DFT results

Q: What does PBEsol give for cation-codoped polar orthorhombic Hf₀.₅Zr₀.₅O₂ containing Al (6.25% of cation sites) and P (6.25% of cation sites) (stress-free, one quasi-random Hf14Zr14Al2P2O64 cell) (remark: not checked against measurements)?
A: The mean high-frequency relative permittivity is 5.06.